[harmonic transition-state theory on RPBE//rev-vdW-DF2] decomposition of chemisorbed or physisorbed AlHCl to surface-bound AlH and Cl on Al/Ni-terminated NiAl(110) (remark: the saddle has no imaginary mode on a rigid slab): log10 k_fwd (s⁻¹) at 200 °C = 3.1, log10 k_fwd (s⁻¹) at 300 °C = 4.8, log10 k_fwd (s⁻¹) at 400 °C = 5.9, base-10 logarithm of the per-site reverse rate constant in s⁻¹ at 300 °C and unit coverages = 12.2
[harmonic transition-state theory on RPBE//rev-vdW-DF2] decomposition of chemisorbed or physisorbed CNH to surface-bound CN and H on Co/Si-terminated CoSi2(110): log10 k_fwd (s⁻¹) at 200 °C = 3.4, log10 k_fwd (s⁻¹) at 300 °C = 4.9, log10 k_fwd (s⁻¹) at 400 °C = 6.0, base-10 logarithm of the per-site reverse rate constant in s⁻¹ at 300 °C and unit coverages = 9.5
[harmonic transition-state theory on optB88-vdW//rev-vdW-DF2] conversion of adsorbed Hf(NH2)Br to adsorbed Hf(HBr)(NH) on the Hf/N-terminated HfN(100) surface (remark: the same calculation in rev-vdW-DF2 missed its lab check on barriers; the program warned about an electronic state; probably too high; only an estimate, as no saddle converged): log10 k_fwd (s⁻¹) at 200 °C = -16.1, log10 k_fwd (s⁻¹) at 300 °C = -10.7, log10 k_fwd (s⁻¹) at 400 °C = -6.9
[harmonic transition-state theory on r²SCAN+rVV10//rev-vdW-DF2] CH2CO* → CH2C* + O* on Pt(111) (remark: the same calculation in rev-vdW-DF2 missed its lab check on barriers): log10 k_fwd (s⁻¹) at 200 °C = -10.1, log10 k_fwd (s⁻¹) at 300 °C = -6.2, log10 k_fwd (s⁻¹) at 400 °C = -3.5, base-10 logarithm of the per-site reverse rate constant in s⁻¹ at 300 °C and unit coverages = -2.2, log10 of the reactive uptake coefficient per gas-surface collision at T = 300 °C = -5.6